DFT results

Task: estimate the r²SCAN+rVV10 result for the reaction Ti-O + CH3OH → Ti-OCH3 + H-O of one molecule with one Ti-O bond in a-TiO2 (in the product structure for one 1.84 Å bond of the attacked TiO6 unit, selected for low transition-state energy, the leaving O bridging 2 Ti at an angle of 101°) (remark: a learned potential made the glass; other bonds change too).
Answer: internuclear distance r between the attacked titanium and the leaving oxygen 3.24 Å, d(Ti–O) between the attacked atom and the O from the molecule 1.83 Å, r(O_mol···H_transferred) 1.41 Å and distance of the transferred hydrogen atom from the leaving oxygen atom 1.02 Å